formula & symmetry & system & functional & remark & axial ⁹¹Zr hyperfine coupling b (A∥ = a + 2b) [MHz] \\
\hline
baddeleyite (zirconium oxide) & - & Hg$_{\mathrm{Zr}}$, charge -1, spin 1/2, about C1 symmetry, nucleus: Zr with 7 O at 2.01 to 2.33 Å, 4.67 Å from the atom with the most spin & DD-PBE0 on HSE06 geometries & this charge is never the stable one; the isotropic part lacks core polarization & -2.82 \\
hafnium zirconate & Pc & Al$_{\mathrm{Hf}}$–Ta$_{\mathrm{Hf}}$ pair, polar orthorhombic phase, Hf and Zr in alternate (001) planes, charge -1, spin 1/2, about C1 symmetry, nucleus: Zr with 7 O at 2.02 to 2.31 Å, 3.43 Å from the atom with the most spin & r2SCAN on HSE06 geometries & hardly checked against measurements for such a metal; the isotropic part lacks core polarization; in a test radical the isotropic part was over 25% off the all-electron value & -0.67 \\